First-principles data

Within r²SCAN+rVV10, the ligand transfer F* + BF2Cl → Cl* + BF3, which hands Cl to a top La atom (originally bonded to 9 F) on LaF3(0001) facet (lateral cell area of 1.33 nm²) is found to have a product-state length of the new Cl-La bond of 3.11 Å.